{"compound": "Hf2NbTa2C5 (hafnium niobium tantalum carbide)", "space_group": "Imm2", "method": "PET-OMAD-S (machine-learned potential)", "remark": "without LO-TO splitting", "highest-frequency Γ mode without LO–TO splitting [cm^-1]": 649}
{"compound": "As2Ga3P", "space_group": "Cm", "system": "-1.2% strain applied along the [001] axis", "method": "GFN1-xTB (tight binding)", "strain energy [meV/atom]": 0.752, "uniaxial stress σ (positive in tension) [GPa]": -0.865}